Computed values

At the DFT-PBEsol level, a neutral V_Al center in Al₄CuRu (I4/mmm, No. 139) (24-atom supercell) shows a density of states within about 0.4 eV of the Fermi level of 0.451 states/eV per atom. According to optPBE-vdW, Sb₄CuNiC₂S₄ (Cm, No. 8) has a density of states within about 0.4 eV of the Fermi level of 0.445 states/eV per atom. According to HSE12, Ru₂Ti₃ (110) (P4/mmm, No. 123) (4.3 Å thick) has a calculated band gap of 0.00 eV. According to r2SCAN+rVV10, Pd substituting for Pt in Ba3PtAs4 (C2/m) (1 in 5) has a substitution energy of 0.15 eV.